First-principles data

Within PBEsol, ordered Hf₀.₅Ti₀.₅Si₂ [Amm2] (-0.75% uniaxial strain along [100]) is found to have a maximum distance from Si to its first-shell neighbors of 2.780 Å and a mean strain normal to the load axis of 0.221 %. Within LDA, PtCrO2 [C2/m] (+1.2% uniaxial strain along [001]) is found to have a net spin moment of 0.0 μB per atom.